- Si2H2S3 (P-42_1c): HSE06 hybrid DFT theoretical least direct gap 4.24 eV, theoretical band gap with spin-orbit coupling 4.24 eV
- SrInAlS4 (Cmcm): r2SCAN+rVV10 hole mass (along a) 0.66 m_e, hole mass (along c) 2.6 m_e, hole mass (along b) 30 m_e
- Sc2MgC (R-3m): r2SCAN meta-GGA volume 19.3 Å³/atom
- SrTiAsF (P4/nmm): r2SCAN meta-GGA colour CIELAB (L*) 63, colour CIELAB (a*) -1, colour CIELAB (b*) 2, colour CIELAB (C*) 2
- L10 PtZn (P4/mmm): r2SCAN meta-GGA elastic constant (C11) 330 GPa, elastic constant (C12) 108 GPa, elastic constant (C13) 169 GPa, elastic constant (C33) 236 GPa, elastic constant (C44) 85.4 GPa, elastic constant (C66) 62.3 GPa
- Cs3Al2H9 (P6_3/mmc): r2SCAN meta-GGA distance to the next valence band 0.00 eV
- Y3Mg3Zn2Al (P-62m): r2SCAN meta-GGA width of hyperbolic range 0.00 eV, mean interband ε2 from 800 to 2500 nm 35
- Fe2Ni3Ir2 (C2/m): r2SCAN meta-GGA log moment slope with log volume 0.77, hydrostatic bulk modulus 234 GPa